Simulation summary

r²SCAN predicts that CaCu2Au3 (space group P6/mmm) has a volume of 18.4 Å³/atom. r²SCANh predicts that hexagonal perovskite Ba$_{5}$O$_{15}$Ta$_{4}$ has a theoretical least direct gap of 4.47 eV, a theoretical band gap with spin-orbit coupling of 4.35 eV, a density of 7.98 g/cm³ and an energy above competing phases of -41 meV/atom. In experiments on it, the band gap is 3.9 eV (layered perovskite type, powder). r²SCAN predicts that Ag$_{7}$Mn (space group Fm$\bar{3}$m) has a shear modulus of 30 GPa and a Young's modulus of 81 GPa. r²SCAN gives TiO(SeO3) (space group C2/m) an electronic permittivity of 4.79. r²SCAN+rVV10 predicts that MgZn2P2 (space group P-3m1) has a shear modulus of 45 GPa and a Young's modulus of 115 GPa. r²SCAN, with independent particles predicts that HfSbTe (space group Immm) has a film's extinction coefficient k at 365 nm of 2.61 and a film's refractive index n at 365 nm of 3.49. r²SCAN+D4 gives HgSe (space group Cmcm) an energy of formation of -0.21 eV/atom. Experimentally, HgSe (α, F-43m) has a formation enthalpy of -57 kJ/mol (298.15 K, third-law evaluation, uncertainty 20, torsion-effusion vapour pressure). r²SCAN, from the Fermi surface predicts that W3Al (space group Pm-3n) has a mean plasma frequency of 4.64 eV.